Simulation summary

Crystal	Symmetry	Functional	n_max at 633 nm
ThAgNTe	P4/nmm	r²SCAN with the gap of HSE06, with independent particles	3.40